Q: What does DFT-LDA give for Ti2SiBiTe2 (space group #115) (remark: without LO-TO splitting)?
A: The maximum zone-center phonon frequency (no LO-TO splitting) is 279 cm⁻¹.

Task: estimate the HSE06 hybrid DFT result for Fe3Co3Pt2 (space group #69) (-1.5% biaxial strain in the (010) plane) (remark: doubtful: the cells may be in different spin or electronic states, so their differences needn't come from the stated change).
Answer: net spin moment 1.99 Bohr magnetons per atom